Al for Si in the film (site 4, with 6 Ti and 2 Si as neighbours) at a contact of amorphous Ti0.50Si0.50 on Si, sample 15 | r²SCAN | V$_{doped}$ − V$_{undoped}$: 2.25 Å³ | energy retained once the dopant has been removed: 0.00059 eV | magnitude of the volume change remaining once the dopant is removed: 0.054 Å³
(11$\bar{2}$2) ruthenium grain boundary with the atoms at its large-volume site and its small-volume site removed | r2SCAN (on a learned potential's structure, mesh ang: 32) | average segregation energy per defect: -1.77 eV | boundary energy γ: 2.282 J/m2